Simulation summary

At the PBEsol level, K2MgZrSeS3 [Pm] (remark: doubtful) shows a mean electronic dielectric constant ε$_∞$ of 6.199 and a direction-averaged n(0) of 2.490.
At the PBEsol level, O$_5$SSr$_2$ [C2] shows a mean electronic dielectric constant ε$_∞$ of 3.577 and a direction-averaged n(0) of 1.891.
According to EV93, LaO$_4$Y [Cm] has a mean electronic dielectric constant ε$_∞$ of 4.189 and a direction-averaged n(0) of 2.047.
According to r²SCAN+D3(BJ)-ATM, Cd$_3$MgO$_8$Sn$_2$ [Pm] has a mean electronic dielectric constant ε$_∞$ of 4.341 and a direction-averaged n(0) of 2.084.
At the r²SCAN+D3(BJ) level, Al$_3$N$_7$Sc$_4$ [R3m] shows a mean electronic dielectric constant ε$_∞$ of 7.746 and a direction-averaged n(0) of 2.783.
According to PBEsol, Cs$_3$RbSb$_4$Sr$_4$ [I4mm] has a mean electronic dielectric constant ε$_∞$ of 6.339 and a direction-averaged n(0) of 2.518.
According to PBEsol, KNa2Au3C6 [C2/m] has a mean electronic dielectric constant ε$_∞$ of 4.735 and a direction-averaged n(0) of 2.176.
According to PBEsol, CsK$_3$Na$_4$Se$_2$Te$_2$ [I4mm] has a mean electronic dielectric constant ε$_∞$ of 4.256 and a direction-averaged n(0) of 2.063.
According to PBEsol, Ag$_3$S$_6$Sc$_2$Y [P31m] has a mean electronic dielectric constant ε$_∞$ of 8.503 and a direction-averaged n(0) of 2.916.
According to PBEsol, Li$_2$MgS$_3$SeSi [Cm] has a mean electronic dielectric constant ε$_∞$ of 4.525 and a direction-averaged n(0) of 2.127.
At the PBEsol level, BrCl$_5$K$_2$S [I4mm] shows a mean electronic dielectric constant ε$_∞$ of 4.098 and a direction-averaged n(0) of 2.024.
At the PBEsol level, Cd$_3$O$_8$Zn [R$\bar{3}$] shows a mean electronic dielectric constant ε$_∞$ of 4.513 and a direction-averaged n(0) of 2.124.
According to PBEsol, BaSrAgSbO6 [I-4] (remark: doubtful) has a mean electronic dielectric constant ε$_∞$ of 7.850 and a direction-averaged n(0) of 2.802.
At the GAM level, Al$_5$AsP$_2$Sb$_2$ [R3m] (remark: doubtful) shows a mean electronic dielectric constant ε$_∞$ of 9.483 and a direction-averaged n(0) of 3.079.
At the PBEsol level, KO$_4$Se [P$\bar{1}$] shows a mean electronic dielectric constant ε$_∞$ of 2.534 and a direction-averaged n(0) of 1.592.
According to r²SCAN, SnGe2Si3N8 [Cc] has a mean electronic dielectric constant ε$_∞$ of 4.513 and a direction-averaged n(0) of 2.124.